Calculated properties

Calculations on ZrF$_4$·3H$_2$O [P2$_1$/c] with r2SCAN+rVV10 yield a hole mass m$_h$ at 19 degrees from [101] of 19 m_e and a hole effective mass along the b axis of 24 m_e. With r2SCAN+U, we obtain for NaNiPdO$_4$ [Imma] a hole effective mass along the b axis of 2.0 m_e, a hole effective mass along c of 2.6 m_e and a hole mass along the a-axis of 5.3 m_e. Calculations on Rb$_2$ZnPt$_2$O$_6$ [C2/m] with r²SCAN yield a hole mass along the a-axis of 3.7 m_e, a hole effective mass along the b axis of 5.8 m_e and a m$_h$* (⊥ ab plane) of 20 m_e. Calculations on SrZnOTe [Cmc2$_1$] with r²SCAN yield a hole mass along the a-axis of 0.19 m_e, a hole effective mass along the b axis of 1.6 m_e and a hole effective mass along c of 2.0 m_e. With r²SCAN, we obtain for Tl$_3$(CO$_3$)F [P6$_3$/m] an effective mass of holes in the a–b plane of 3.9 m_e and a hole effective mass along c of 4.7 m_e. With r2SCAN+rVV10, we obtain for C$_{10}$H$_{13}$N$_5$O$_4$ [P2$_1$] a hole effective mass along the b axis of 5.8 m_e. Calculations on GdNHBr [P6$_3$mc] with r2SCAN+rVV10 yield an effective mass of holes in the a–b plane of 1.6 m_e and a hole effective mass along c of 4.0 m_e. With r2SCAN+rVV10, we obtain for Tl$_4$PbSe$_3$ [P4/ncc] an effective mass of holes in the a–b plane of 0.42 m_e and a hole effective mass along c of 0.15 m_e. Calculations on BaNb$_3$O$_7$N [Cm] with r²SCAN yield a hole effective mass along c of 1.4 m_e and a hole mass along the a-axis of 18 m_e. With r2SCAN+rVV10, we obtain for Rb3Cd2Cl4F3 [Imm2] a hole effective mass along c of 0.59 m_e, a hole mass along the a-axis of 12 m_e and a hole effective mass along the b axis of 40 m_e. Calculations on RbVBr3 [P63cm] with r2SCAN+U+rVV10 yield an effective mass of holes in the a–b plane of 16 m_e and a hole effective mass along c of 4.6 m_e. Calculations on Ba(SH)I [P63mc] with r2SCAN+rVV10 yield an effective mass of holes in the a–b plane of 5.3 m_e and a hole effective mass along c of 2.5 m_e.